Crystal & Space group & Case & Functional & Remark & net spin magnetization summed over all C sites [electrons] & net spin magnetization summed over all P sites [electrons] & net spin magnetization summed over all Si sites [electrons] \\
\hline
3C-SiC & F$\bar{4}$3m & $\mathrm{P_{Si}}$–$\mathrm{V_{C}}$, 3C structure, spin-1/2 center with net charge 0 and roughly Cs symmetry & PBEsol on HSE06 geometries & another electronic state than HSE06's & 0.27 & 0.01 & 0.72 \\